[SevenNet-0 (machine-learned potential)] ordered AlIn0.5Ga0.5O3 (space group R3): volume = 10 Å³ per atom